{"compound": "Mg3PtCu2", "space_group": "P4/mmm", "method": "r²SCAN", "ρ × λ parallel to the c axis [10⁻¹⁶ Ω m²]": 11.24}
{"compound": "ZrNb2Mo3", "space_group": "P4/mmm", "system": "on the lattice of TiNb2Mo3", "method": "PBEsol", "ρ × λ parallel to the c axis [10⁻¹⁶ Ω m²]": 6.685}
{"compound": "LaIr2Al2", "space_group": "I4/mmm", "method": "r²SCAN", "ρ × λ parallel to the c axis [10⁻¹⁶ Ω m²]": 8.602}
{"compound": "MgSi4", "space_group": "I4/m", "method": "PBEsol", "ρ × λ parallel to the c axis [10⁻¹⁶ Ω m²]": 6.004}